| crystal | theory | remark | result |
|---|---|---|---|
| Fm-3m Ag(100) on R-3m LaCuO2(01-12) | r2SCAN+rVV10 with HSE06 band edges | this method failed a lab check: a barrier's change between two metals on one substrate | Schottky barrier Φn 1.36 eV; Schottky barrier Φp 2.46 eV |
| R-3m RbNdSe2(0001) on Cmcm La3TaO7(110) | r2SCAN+rVV10 | - | work of separation W_sep 1.12 J/m²; shortest interatomic distance across the interface 2.53 Å; interface dipole potential -1.68 eV |